DFT results

Mg<sub>2</sub>Ir<sub>5</sub>InSi<sub>2</sub> (space group P4/mbm); r2SCAN; nearest-neighbour bond length d(Ir–Si): 2.35 Å; nearest-neighbour bond length d(Mg–Si): 2.69 Å; nearest-neighbour bond length d(Ir–In): 2.73 Å
NpVI6 (space group P-31m); r2SCAN+U+rVV10; nearest-neighbour bond length d(V–I): 2.86 Å; nearest-neighbour bond length d(Np–I): 3.00 Å
TlAuNpTe<sub>3</sub> (space group P2<sub>1</sub>/m); r2SCAN+rVV10; nearest-neighbour bond length d(Au–Te): 2.77 Å; nearest-neighbour bond length d(Np–Te): 3.06 Å; nearest-neighbour bond length d(Tl–Te): 3.43 Å
CaLaFe<sub>2</sub>O<sub>6</sub> (space group Pmn2<sub>1</sub>); r2SCAN+U; nearest-neighbour bond length d(Fe–O): 1.96 Å; nearest-neighbour bond length d(Ca–O): 2.38 Å; nearest-neighbour bond length d(La–O): 2.42 Å
Li<sub>2</sub>CeUS<sub>4</sub> (space group P2/m); r2SCAN; nearest-neighbour bond length d(Li–S): 2.77 Å; nearest-neighbour bond length d(U–S): 2.80 Å; nearest-neighbour bond length d(Ce–S): 2.85 Å
Sr<sub>2</sub>Mg<sub>5</sub>Zn<sub>4</sub> (space group C2/m); r2SCAN; shortest Zn–Zn bond length: 2.42 Å; nearest-neighbour bond length d(Mg–Zn): 2.71 Å; nearest-neighbour bond length d(Sr–Zn): 3.28 Å
Tl3Ce2BiSe6 (space group C2/m); r2SCAN+rVV10; nearest-neighbour bond length d(Bi–Se): 2.96 Å; nearest-neighbour bond length d(Ce–Se): 2.98 Å; nearest-neighbour bond length d(Tl–Se): 3.30 Å
Ba<sub>2</sub>Pd<sub>12</sub>As<sub>7</sub> (space group P-3); r2SCAN; nearest-neighbour bond length d(Pd–As): 2.47 Å; nearest-neighbour bond length d(Ba–As): 3.31 Å
KBa<sub>3</sub>NbO<sub>6</sub> (space group R-3c); r2SCAN; nearest-neighbour bond length d(Nb–O): 2.02 Å; nearest-neighbour bond length d(K–O): 2.63 Å; nearest-neighbour bond length d(Ba–O): 2.75 Å
Y4SnBiSe2 (space group P2/m); r2SCAN+rVV10; nearest-neighbour bond length d(Y–Se): 2.95 Å; nearest-neighbour bond length d(Y–Sn): 3.01 Å; nearest-neighbour bond length d(Y–Bi): 3.06 Å
Mn2Ni3Si (space group P63/mmc); r2SCAN; nearest-neighbour bond length d(Ni–Si): 2.30 Å; nearest-neighbour bond length d(Mn–Ni): 2.66 Å
C<sub>6</sub>H<sub>11</sub>NO<sub>3</sub>S (space group C2); r2SCAN+rVV10; nearest-neighbour bond length d(H–O): 0.99 Å; nearest-neighbour bond length d(H–N): 1.03 Å; nearest-neighbour bond length d(C–H): 1.09 Å; nearest-neighbour bond length d(C–O): 1.23 Å; nearest-neighbour bond length d(C–S): 1.81 Å
C<sub>9</sub>H<sub>9</sub>CrNO<sub>7</sub> (space group Cc); r2SCAN+rVV10; nearest-neighbour bond length d(N–H): 1.01 Å; nearest-neighbour bond length d(H–C): 1.09 Å; nearest-neighbour bond length d(C–O): 1.14 Å; nearest-neighbour bond length d(Cr–C): 1.83 Å
MnGa<sub>2</sub>PoO<sub>8</sub> (space group Cmmm); r2SCAN; nearest-neighbour bond length d(Mn–O): 1.90 Å; nearest-neighbour bond length d(Ga–O): 1.92 Å; nearest-neighbour bond length d(Po–O): 2.02 Å
RbBa2Ni2F11 (space group I4/mmm); r2SCAN+U; nearest-neighbour bond length d(Ni–F): 1.82 Å; nearest-neighbour bond length d(Ba–F): 2.78 Å; nearest-neighbour bond length d(Rb–F): 3.01 Å
Y2Ag2In (space group P4/mbm); r2SCAN; shortest Ag–Ag bond length: 2.80 Å; nearest-neighbour bond length d(Y–Ag): 2.96 Å; nearest-neighbour bond length d(Ag–In): 3.08 Å
Cd<sub>2</sub>TeO<sub>5</sub> (space group C2/c); r2SCAN; nearest-neighbour bond length d(Te–O): 1.89 Å; nearest-neighbour bond length d(Cd–O): 2.20 Å
Rb2SnI5 (space group Cm); r2SCAN+rVV10; nearest-neighbour bond length d(Sn–I): 2.85 Å; nearest-neighbour bond length d(Rb–I): 3.63 Å
SrCa<sub>2</sub>Ga (space group Pnma); r2SCAN; nearest-neighbour bond length d(Ca–Ga): 3.21 Å; nearest-neighbour bond length d(Sr–Ga): 3.32 Å
Zr<sub>3</sub>NbC<sub>2</sub>N<sub>2</sub> (space group R-3m); r2SCAN; nearest-neighbour bond length d(Nb–C): 2.27 Å; nearest-neighbour bond length d(Zr–C): 2.29 Å; nearest-neighbour bond length d(Zr–N): 2.29 Å
SrTc<sub>2</sub>F<sub>11</sub> (space group I4/mcm); r2SCAN; nearest-neighbour bond length d(Tc–F): 1.82 Å; nearest-neighbour bond length d(Sr–F): 2.53 Å
Ti<sub>2</sub>MoCo (space group P4/mmm); r2SCAN; nearest-neighbour bond length d(Ti–Co): 2.63 Å; nearest-neighbour bond length d(Ti–Mo): 2.69 Å
SrZn2 (space group Imma); r2SCAN; shortest Zn–Zn bond length: 2.71 Å; nearest-neighbour bond length d(Sr–Zn): 3.21 Å
NbNi<sub>4</sub>Ru (space group F-43m); r2SCAN; shortest Ni–Ni bond length: 2.32 Å; nearest-neighbour bond length d(Nb–Ni): 2.74 Å; nearest-neighbour bond length d(Ni–Ru): 2.74 Å